Computed values

transition-state theory on optB88-vdW//r2SCAN+rVV10 predicts that the reaction Hf(MeCp)2Me2 → C14H19Hf* + H* (by C-H scission, on the surface's metal atoms; Hf(MeCp)2Me2 = dimethylbis(methylcyclopentadienyl)hafnium) on bare TiN(100) slab (lateral cell area 1.78 nm², under 10 Pa of gas) (remark: r2SCAN+rVV10 missed its lab check on sticking probabilities; other bonds change too) has a log10 of the reverse rate constant in s⁻¹ at 250 °C of 2.8.
transition-state theory on rev-vdW-DF2//r2SCAN+rVV10 gives the reaction CH3O3S* → CH3O2S* + O* at a full inhibitor layer of methanesulfonic acid (bound by MeSO3H → CH3SO3* + ½ H2; 5.4 per nm²) on bare Cu(111) (1.48 nm² cell) (remark: r2SCAN+rVV10 missed its lab check on layers' densities and losses; other bonds change too; the products may lie far above their lowest places; with estimated vibrations) a log10 of the reverse rate constant in s⁻¹ at 250 °C of 5.6.